Simulation summary

1. In₂GaAlP₄ (space group No. 160): SevenNet-l3i5 (machine-learned potential) E_form -0.36 eV per atom